| crystal | symmetry | system | functional | remark | result |
|---|---|---|---|---|---|
| seligmannite (CuPbAsS3) | - | neutral H_i center, 24-atom cell | r2SCAN | - | net spin moment of the cell 1 μB; largest spin moment on one atom 0.310 μB |
| LaYRu4 | F-43m | Co substituting for Ru, 1 in 16 | HSE12s | doubtful | net spin moment of the cell 10.98 μB |
| IrCoPbO6 | No. 149 | neutral V_O center, 27-atom cell | HSE06 | doubtful: the cells may be in different spin or electronic states, so their differences needn't come from the stated change | net spin moment of the cell 6.127 μB |
| Hf2TiSiC4 | No. 156 | In_Ti center, 1 in 4 | LDA | doubtful: the moment doesn't fit the electron count, so bands are partly filled on this k-mesh | net spin moment of the cell 0.781 μB; largest spin moment on one atom 0.061 μB |
| K2RuBr6 | No. 12 | neutral H_i center, 36-atom cell | LC-ωPBE | - | net spin moment of the cell 7 μB; largest spin moment on one atom 2.497 μB |
| RbAg2FeV2O8 | P-3 | neutral Fe interstitial, 42-atom cell | r2SCAN+rVV10 | not the ground state | net spin moment of the cell 17 μB; largest spin moment on one atom 3.836 μB |
| RbScIn2Cl6 | No. 146 | neutral Cl_i center, 30-atom cell | PBEsol | doubtful | net spin moment of the cell 0.109 μB; largest spin moment on one atom 0.036 μB |
| CsMgTlF4 | I4mm | neutral F vacancy (2-fold site), 35-atom cell | PBEsol | - | net spin moment of the cell 1 μB; largest spin moment on one atom 0.030 μB |
| BiTe2Br4 | P-1 | Sb substituting for Te (site 2 of 2), 1 in 8 | r2SCAN+rVV10 | - | net spin moment of the cell 1 μB; largest spin moment on one atom 0.303 μB |
| InAlPAs | No. 1 | neutral V_P center (next to 3 Al and 1 In), 32-atom cell | LDA | doubtful: the moment doesn't fit the electron count, so bands are partly filled on this k-mesh | net spin moment of the cell 0.825 μB; largest spin moment on one atom 0.076 μB |
| Rb2MnF5 | No. 123 | Ti_Mn center, 1 in 4 | PBEsol | doubtful: the moment doesn't fit the electron count, so bands are partly filled on this k-mesh | net spin moment of the cell 4.321 μB; largest spin moment on one atom 3.731 μB |
| TaW2S4Se2 | - | vanadium atom occupying a tantalum lattice site in a sheet, 1 in 5 | TM | doubtful | net spin moment of the cell 1.327 μB |
| Gd2NCl3 | Pbcn | neutral Cl vacancy (4-fold site), 24-atom cell | PBEsol | - | net spin moment of the cell 55 μB; largest spin moment on one atom 6.783 μB |
| K2PbO3 | No. 36 | N_O center (next to 2 Pb), 1 in 18 | PBEsol | - | net spin moment of the cell 1 μB; largest spin moment on one atom 0.779 μB |
| KGeCl3 | No. 2 | neutral V_Cl center (2-fold site), 30-atom cell | r2SCAN | - | net spin moment of the cell 1 μB; largest spin moment on one atom 0.294 μB |
| Hf2VS4Te2 | - | Cl_S center (next to 1 Hf and 2 V) in a sheet, 1 in 12 | r2SCAN | doubtful | net spin moment of the cell 5.484 μB |
| Ca4Bi6O13 | No. 6 | K_Ca center, 1 in 8 | r2SCAN+D4 | - | net spin moment of the cell 1 μB; largest spin moment on one atom 0.227 μB |
| Lu2Te3 | Fddd | neutral Lu vacancy (site 2 of 2), 40-atom cell | PBEsol | doubtful | net spin moment of the cell 0.162 μB; largest spin moment on one atom 0.029 μB |
| LiScSi2O6 | C2/c | N substituting for O (4-fold site), 1 in 24 | PBEsol | - | net spin moment of the cell 1 μB; largest spin moment on one atom 0.545 μB |
| Ca3MgO4 | No. 47 | F_O center (site 2 of 3), 1 in 16 | r2SCAN+D3(BJ) | doubtful | net spin moment of the cell 0.348 μB; largest spin moment on one atom 0.021 μB |
| SrHfO3 | No. 63 | Ce_Sr center (4-fold site), 1 in 8 | r2SCAN | doubtful | net spin moment of the cell 1.542 μB; largest spin moment on one atom 1.278 μB |
| MgCdSe2 | No. 156 | As_Se center (site 5 of 6), 1 in 24 | PBEsol | doubtful: the moment doesn't fit the electron count, so bands are partly filled on this k-mesh | net spin moment of the cell 0.787 μB; largest spin moment on one atom 0.335 μB |
| BaNiSe2O8 | No. 148 | neutral V_O center (4-fold site), 36-atom cell | r2SCAN+rVV10 | - | net spin moment of the cell 6 μB; largest spin moment on one atom 1.709 μB |
| Mg2Cd3STe4 | No. 8 | Sb_Mg center, 1 in 6 | r2SCAN | - | net spin moment of the cell 0.997 μB; largest spin moment on one atom 0.297 μB |
| Mg2Zn6S7Se | No. 8 | neutral V_Mg center (site 1 of 2), 32-atom cell | PBEsol | doubtful: the moment doesn't fit the electron count, so bands are partly filled on this k-mesh | net spin moment of the cell 0.582 μB; largest spin moment on one atom 0.142 μB |
| TaMnB4 | No. 191 | neutral B_Mn center, 48-atom cell | HSEsol | doubtful | net spin moment of the cell 1.47 μB |
| Sc2Mn2CSi2 | No. 139 | neutral Sc_i center, 35-atom cell | HSE06 | doubtful | net spin moment of the cell 15.39 μB |
| PbTiO3 | No. 15 | P_O center (site 2 of 3), 1 in 24 | PBEsol | - | net spin moment of the cell 1 μB; largest spin moment on one atom 0.396 μB |
| CsCaHF2 | No. 123 | Bi_Ca center, 1 in 6 | WC | - | net spin moment of the cell 1 μB; largest spin moment on one atom 0.307 μB |
| CaSnN2 | No. 122 | C_N center, 1 in 16 | LDA | - | net spin moment of the cell 1 μB; largest spin moment on one atom 0.698 μB |
| MnFeAl2 | Fm-3m | neutral Al vacancy, 32-atom cell | r2SCAN | doubtful | net spin moment of the cell 38.88 μB |
| K2CuPbN6O12 | No. 69 | neutral Pb_K center, 44-atom cell | HSEsol | - | net spin moment of the cell 1 μB; largest spin moment on one atom 0.659 μB |